Simulation summary

compound  case  functional  remark  result
indium phosphide InP  Be–Mg defect pair (Be_{In}–Mg_{In}), charge 0, Cs symmetry, local vibrational mode: the 10th highest of 11 found about its light atoms, in a phonon gap  r²SCAN  the defect has a further local mode, which wasn't calculated; further local modes may be missing  proportion of the vibrational mode's kinetic energy localised on the magnesium of the defect 0.27; fractional contribution to the mode kinetic energy from a P neighbour 2.50 Å away from the Mg of the defect 0.14; mode kinetic energy fraction on the top contributor of 4 nearby In atoms 0.09; fractional contribution of a nearby indium atom to the kinetic energy of the mode (2nd highest of 4 such contributions) 0.09; normalised kinetic energy distribution (KED) weight of the In atom contributing 3rd most to the mode out of 4 nearby 0.07; fraction of the mode's kinetic energy on a P atom 2.47 Å from the defect's Mg atom (larger fraction of 2 such atoms) 0.05
gallium nitride GaN  Be–vacancy defect pair (Be_{Ga}–Vac_{N}), charge +2, Cs symmetry, local vibrational mode: the highest of 5  r²SCAN  -  proportion of the vibrational mode's kinetic energy localised on the beryllium of the defect 0.54; proportion of the vibrational mode's kinetic energy carried by an N neighbour 1.69 Å away from the Be of the defect (greater share of 2 such neighbours) 0.14; mode kinetic energy fraction on N at 1.69 Å from the defect Be atom (lower value of 2 such neighbors) 0.14; fraction of the mode's kinetic energy on one N atom 1.71 Å from the defect Be atom 0.02; polar angle θ of the displacement relative to c (defect Be) 90 deg
aluminum nitride AlN  Hf–H defect pair (Hf_{Al}–H_{i}), charge -1, C1 symmetry, local vibrational mode: the 2nd highest of 3  r²SCAN  -  proportion of the vibrational mode's kinetic energy localised on the hydrogen of the defect 0.97; polar angle θ of the displacement relative to c (defect H) 89 deg
4H-SiC  C–Ga defect pair (C_{Si}–Ga_{Si}), 4H polytype, charge 0, Cs symmetry, local vibrational mode: the highest of 3, mostly of atoms other than the defect's C, in a phonon gap  r²SCAN  -  proportion of the vibrational mode's kinetic energy localised on the carbon neighbour with the greater share among the 2 at 1.68 Å from the defect's carbon 0.24; mode localisation by kinetic energy fraction on the more weakly participating of 2 C neighbours 1.68 Å from the defect's C 0.15; modal kinetic energy fraction (one C at 1.69 Å from the defect C) 0.14; proportion of the vibrational mode's kinetic energy localised on the carbon of the defect 0.07; modal kinetic energy fraction (one C at 1.61 Å from the defect C) 0.03